DFT results

When TaWMo (I4mm) is calculated with DFT-r2SCAN, the plasma frequency ω_p is 6.62 eV, the Fermi velocity v_F (rms) is 8.82 ×10⁵ m/s, the figure of merit ρ_0λ is 10.3 ×10⁻¹⁶ Ω m², the minimum plasma frequency is 6.01 eV, the max. plasma freq. is 6.90 eV and the ρλ product along the best axis is 9.44 ×10⁻¹⁶ Ω m².